First-principles data

| Formula | Symmetry | Functional | Gravimetric heat capacity at constant volume (298 K) [J/g·K] |
|---|---|---|---|
| Zr2N2S | P-3m1 | r2SCAN | 0.401 |
| β-Ca2O4Si | - | r2SCAN | 0.735 |